First-principles data

r2SCAN (CP2K, relaxed) predicts that the interfacial Si hop via Si⁰-Si³⁺-O in -2.0%-strained Si(111)/SiO2 (model A, entry #45, 2.36 Å Si-Si bond, 141° Si-O-Si angle) has a defect formation energy relative to the atom in c-Si of 4.27 eV.